Computed values

At the HSE06 level, YCdCsF6 (P312) (on the lattice of RbCdYF6) shows a lowest optical phonon frequency at Γ (imaginary shown as negative) of 50.69 cm⁻¹. At the r2SCAN-L level, Ca3VO4 (Cmmm) (remark: not the ground state) shows a net spin moment of 0.38 Bohr magnetons per atom.